{"compound": "rhombohedral W₃Si₄C₇", "space_group": "R3m, #160", "system": "pressurized to 7.5 GPa", "method": "v2-sregTM", "density of states within about 0.4 eV of the Fermi level [states/eV per atom]": 0.322}
{"compound": "triclinic AuGaClBr₃", "space_group": "P1, #1", "method": "PBEsol", "hole mass (harmonic mean over directions) [m_e]": 1.073, "shear modulus (Hill average) [GPa]": 1.96, "Young's modulus (Hill average) [GPa]": 4.85, "Poisson's ratio (Hill average)": 0.238, "longitudinal speed of sound in a polycrystal [km/s]": 1.134}
{"compound": "Al4PAsSb2", "space_group": "I-42m", "method": "PBEsol", "mean electron mass [m_e]": 0.31}
{"compound": "orthorhombic Mg₂Hg₃S₄Se", "space_group": "Imm2, #44", "method": "PET-OMAD-S (machine-learned potential)", "energy of formation [eV/atom]": -0.65}
{"compound": "monoclinic Sb₂STe₂", "space_group": "C2/m, #12", "method": "r2SCAN+D3(BJ)", "volume [Å³/atom]": 32.8}
{"compound": "tetragonal CoCu₃", "space_group": "P4/nmm, #129", "method": "SevenNet-0 (machine-learned potential)", "energy of formation [eV/atom]": 0.05}
{"compound": "Ba2CuF6", "space_group": "I4/mmm", "method": "HSE06", "largest spin moment on one atom [μB]": 0.829}
{"compound": "trigonal MgCd₅S₂Te₄", "space_group": "P3m1, #156", "method": "PBEsol", "volume [Å³/atom]": 30.7}
{"compound": "Ir7Ge3Si", "space_group": "P-6m2", "system": "on the lattice of Pt7Ge3Si", "method": "PBEsol", "remark": "doubtful: it relaxed to a cell whose proportions differ from the given one's by over 8%", "density of states within about 0.4 eV of the Fermi level [states/eV per atom]": 0.743}
{"compound": "Cr3Ru4Zn", "space_group": "R-3m", "method": "PBEsol", "density of states within about 0.2 eV of the Fermi level [states/eV per atom]": 1.163, "spin polarisation near the Fermi level [%]": 75.17, "largest spin moment on one atom [μB]": 1.420}
{"compound": "rhombohedral Ga₂NAs", "space_group": "R3m, #160", "system": "+1.6% biaxial strain in (0001), no Poisson relaxation", "method": "LDA", "density of states within about 0.2 eV of the Fermi level [states/eV per atom]": 0.128, "energy relative to the unstrained cell [meV/atom]": 5.934, "mean in-plane stress, positive in tension [GPa]": 3.449}
{"compound": "W3TaSe8", "space_group": "P-6m2", "method": "SG4", "density of states within about 0.4 eV of the Fermi level [states/eV per atom]": 0.213}